zinc-blende magnesium selenide by r2SCAN+rVV10 => elastic stiffness constant C11 63.4 GPa, elastic stiffness constant C12 44.4 GPa, elastic stiffness constant C44 25.6 GPa
PbTbCuSe3 [Pnma] by DFT (r2SCAN) => elastic stiffness constant C44 31.4 GPa, elastic stiffness constant C55 15.9 GPa, elastic stiffness constant C66 25.4 GPa
EuB2S4 [P2_1/c] by DFT (r2SCAN) => elastic stiffness constant C46 -10.9 GPa
BaCuCr2O8 [P-1] by DFT (r2SCAN) => elastic stiffness constant C24 2.1 GPa, elastic stiffness constant C25 -2.3 GPa, elastic stiffness constant C26 2.1 GPa, elastic stiffness constant C34 -11.0 GPa, elastic stiffness constant C35 -6.3 GPa, elastic stiffness constant C36 1.7 GPa